First-principles data

We ran vdW-DF2 on the (100) surface of tetragonal WCoNi$_2$ (space group I4/mmm) (3.5 Å thick film) and found that its calculated band gap is 0.00 eV.
When a neutral Li vacancy in LiCuAl2Se4 (space group I-42m) (32-atom cell, from the pure elements) is calculated with r2SCAN meta-GGA, the formation energy is 2.65 eV.
When the (110) surface of HoAsO4 (space group I41/amd) (7.5 Å film) is calculated with HSE06 hybrid DFT, the magnetic moment is 0.67 μB/atom.
We ran DFT (PBEsol) on the (001) surface of tetragonal Rb$_2$SrSnTe$_4$ (space group I$\bar{4}$2m) (19.9 Å thick film) and found that its surface energy is 0.45 J/m2.
We ran HSE06 hybrid DFT on the (100) surface of tetragonal SrRhCoAs$_2$ (space group I$\bar{4}$m2) (7.8 Å thick film) (remark: doubtful: it includes the strain energy of another functional's geometry) and found that its surface energy is 0.88 J/m2.
When the (100) surface of monoclinic CaAlSiN$_3$ (space group P2$_1$) (14.7 Å thick film) is calculated with HSE06 hybrid DFT, the ionization potential is 4.28 eV.
We ran HSE06 hybrid DFT on a neutral interstitial H atom (H$_\text{i}$) in monoclinic Sn$_2$Se$_3$ (space group Cc) (30-atom supercell, Se-rich conditions) (remark: doubtful: it includes the strain energy of another functional's geometry) and found that its formation energy is 1.01 eV.
When Cr3Si-type V$_3$Ni is calculated with HSE12s, the density of states within about 0.4 eV of the Fermi level is 0.862 states/eV per atom.
We ran DFT (PBEsol) on a neutral Ga vacancy in In3Ga3WO12 (space group R3) (38-atom cell) (remark: doubtful) and found that its calculated widest gap near the Fermi level is 1.899 eV.
We ran r²SCAN+SOC on the (100) surface of tetragonal LaPt$_2$Zn$_2$ (space group I4/mmm) (8.0 Å thick film) (remark: doubtful) and found that its density of states within about 0.2 eV of the Fermi level is 0.445 states/eV per atom.
When a neutral O vacancy (site 3 of 3) in Hf3VO8 (space group C2/m) (36-atom cell, from the pure elements) is calculated with r²SCAN+rVV10 (remark: doubtful: it includes the strain energy of another functional's geometry), the formation energy is 4.95 eV.
We ran r2SCAN meta-GGA on a neutral Mo vacancy in Ta3W2Mo (space group Pm) (36-atom cell) and found that its density of states within about 0.4 eV of the Fermi level is 0.783 states/eV per atom.
When Ga2AlN2P (space group P63mc) is calculated with r²SCAN+D4, the density of states within about 0.4 eV of the Fermi level is 0.040 states/eV per atom.
When RhMn3Te8 (space group R-3m) is calculated with PBEsol+SOC, the magnetic moment is 0.74 μB/atom.
When Ge replacing Ga (GeGa) in tetragonal NbZn$_2$Ga (space group P4/mmm) (substituted fraction x = 1/8) is calculated with HSE06 hybrid DFT, the density of states within about 0.4 eV of the Fermi level is 0.183 states/eV per atom.
We ran r2SCAN meta-GGA on D4-ordered AgSbTe$_2$ and found that its formation energy is -0.10 eV/atom. In the lab, AgSbTe2 (Fm-3m) shows a formation enthalpy of -44.5 kJ/mol (298 K, EMF).
When Ru replacing Zn (RuZn) in tetragonal Cu$_2$ZnSnS$_4$ (space group I$\bar{4}$2m) (substituted fraction x = 1/5) is calculated with r²SCAN+rVV10, the substitution energy is 2.84 eV.
We ran rVV10 on monoclinic NbW$_4$S$_8$Se$_2$ (space group Cm) and found that its formation energy is -0.87 eV/atom.
We ran r2SCAN meta-GGA on the (010) surface of monoclinic AgCuGeSe$_3$ (space group Cc) (12.1 Å thick film) and found that its electron affinity is 4.82 eV.
When tetragonal MnRu$_5$Al$_4$ (space group P4/mmm) is calculated with DFT (PBEsol), the transverse speed of sound in a polycrystal is 3.763 km/s and the elastic Debye temperature is 529.6 K.
We ran BLYP on the (11$\bar{2}$0) surface of trigonal Pt$_3$Pd$_2$Zn$_4$ (space group P$\bar{3}$m1) (6.4 Å thick film) (remark: doubtful: it includes the strain energy of another functional's geometry) and found that its surface energy is 0.92 J/m2.
When Bi substituting for S (next to 3 Mo) in WMo3S4Te4 (space group P-6m2) (1 in 16) is calculated with LDA (VWN) (remark: doubtful), the net spin moment of the cell is 0.000 μB and the largest spin moment on one atom is 0.000 μB.
When Br replacing Mg (BrMg) in alpha-Mg$_2$C$_3$ (substituted fraction x = 1/16) is calculated with HSE06 hybrid DFT, the calculated widest gap near the Fermi level is 1.232 eV, the calculated gap between filled and empty levels is 0.683 eV, the net spin moment of the cell is 1 μB and the largest spin moment on one atom is 0.156 μB.
We ran r2SCAN meta-GGA on tetragonal Hf$_3$RhCo$_2$ (space group P4/mmm) and found that its lattice constant a is 3.209 Å and its lattice constant c is 9.546 Å.
We ran r²SCAN+rVV10 on a neutral Te vacancy (site 7 of 8) in Ge2BiSb3Te8 (space group Cm) (42-atom cell, from the pure elements) and found that its formation energy is 1.60 eV.
We ran optB88-vdW on a neutral interstitial N atom (N$_\text{i}$) in monoclinic Y$_2$Pt$_8$P (space group Cm) (supercell size: 33 atoms) and found that its density of states within about 0.4 eV of the Fermi level is 0.445 states/eV per atom.
When the (110) surface of Ta3TiVC5 (space group I4mm) (8.7 Å film) is calculated with r2SCAN meta-GGA, the work function is 3.66 eV.
When Si replacing Pd (SiPd) in δ-Pd$_2$Al$_3$ (substituted fraction x = 1/18) is calculated with HISS, the density of states within about 0.4 eV of the Fermi level is 0.167 states/eV per atom.
We ran DFT (PBEsol) on orthorhombic CrZrTaC$_3$ (space group Imm2) (remark: without LO-TO splitting) and found that its highest zone-center phonon is 694 cm-1.
We ran DFT (PBEsol) on the (010) surface of monoclinic WSb$_2$S (space group C2/m) (6.4 Å thick film) and found that its density of states within about 0.2 eV of the Fermi level is 0.479 states/eV per atom.
We ran WC on the (100) surface of CuGa2AsTe2 (space group I-4m2) (4.2 Å film) (remark: doubtful: it includes the strain energy of another functional's geometry) and found that its surface energy is 0.49 J/m2.
When the (110) surface of tetragonal MoRhPt (space group I4mm) (3.9 Å thick film) is calculated with r2SCAN meta-GGA, the density of states within about 0.2 eV of the Fermi level is 1.007 states/eV per atom.